Within PBEsol, a neutral Ge vacancy (VGe) in rhombohedral ordered Ge$_{0.25}$Si$_{0.75}$ (space group R3m) (periodic cell with 64 atoms) is found to have an average outward movement of the atoms coordinating the defect site of -0.389 angstrom and a maximum change in position of a host atom of 0.462 angstrom.